When Ca2PtSi (Cmcm) is calculated with r2SCAN, the magnetization M is 0.00 μB/atom.
When Li6SrHf2Zr2N8 (R-3m) is calculated with r2SCAN, the ΔEf is -1.38 eV atom⁻¹.
We ran r2SCAN on NaInS2 (R-3m) and found that its compression modulus is 53 GPa.
When LaScGe (I4/mmm) is calculated with r2SCAN, the shear modulus is 43 GPa and the modulus of elasticity in tension is 106 GPa.
We ran r2SCAN on MgScVO4 (P4122) and found that its ΔEf is -3.16 eV atom⁻¹.
When Ga2Si2O7 (P21/c) is calculated with HSE06, the calculated minimum direct band gap is 5.86 eV and the calculated band gap in the presence of spin-orbit coupling is 5.83 eV.
We ran r2SCAN on Ca3Pd2 (R-3) and found that its compression modulus is 42 GPa.
We ran r2SCAN on Rh2HfSn(213) (I4/mmm) and found that its surface energy per unit area is 1.69 J/m2.
When YBiO4 (I41/a) is calculated with HSE06+D3, the volume per atom is 12.8 Å^3/atom.
We ran r2SCAN on Sc3Zr2Sn3 (P63/mcm) and found that its calculated energy gap is 0.00 eV.
When Bi4Ta3IO16 (P1) is calculated with r2SCAN+rVV10, the shear modulus is 43 GPa and the modulus of elasticity in tension is 111 GPa.
We ran r2SCAN+rVV10 on Cs2Ba2SrO4(110) (C2/m) (remark: the crystal distorts in a learned potential) and found that its electron affinity Eea calculated with a semilocal XC functional is 0.46 eV and its ionisation potential from a semi-local functional is 2.10 eV.